r²SCAN+rVV10 with HSE06 band edges predicts that Bi2O2S(110) with an InGaP2(001) [zincblende (100)] overlayer (remark: this method missed its lab check) has a conduction offset (film less substrate) of 1.32 eV.